Computed values

scalar-relativistic r2SCAN predicts that an isolated pair of neutral C and Ar atoms (lowest electronic state found, spin-unrestricted) has a N_α − N_β at R = 0.8 Å of 2, a N_α − N_β at R = 0.9 Å of 2, a N_α − N_β at R = 1 Å of 2, a N_α − N_β at R = 1.1 Å of 2, a N_α − N_β at R = 1.2 Å of 2 and a N_α − N_β at R = 1.3 Å of 2.
scalar-relativistic PBE0 predicts that an isolated pair of neutral Ru and I atoms (lowest electronic state found, spin-unrestricted) (remark: unlike r2SCAN's) has a N_α − N_β at R = 0.45 Å of 1.
scalar-relativistic LDA gives a neutral Be atom interacting with a neutral Fe atom in vacuum (lowest electronic state found, unrestricted calculation) (remark: unlike r2SCAN's) a N_α − N_β at R = 0.8 Å of 0.00.
scalar-relativistic r2SCAN gives an isolated pair of neutral Mg and Ti atoms (lowest electronic state found, spin-unrestricted) a N_α − N_β at R = 2.2 Å of 4, a N_α − N_β at R = 2.4 Å of 4 and a N_α − N_β at R = 2.6 Å of 4.